Calculated properties

Q: What does HSE06 hybrid DFT give for substitutional gadolinium on the yttrium site in Y2O3 glass (mean over sites) (remark: this method failed its lab check; a learned potential made the glass)?
A: The transition level above valence band (+1/0) is 0.75 eV and the transition level below conduction band (+1/0) is 4.45 eV.